Computed values

| Crystal | Space group | System | Functional | Mass-weighted displacement ΔQ between charge states +1 and 0 [amu^½ Å] | Largest atom displacement on changing charge state, +1/0 [Å] |
|---|---|---|---|---|---|
| C | Fd-3m | selenium substitutional (Se(C)), total magnetic moment 1 μB for q = +1 and 0 μB for q = 0 | DD-r²SCAN | 1.14 | 0.11 |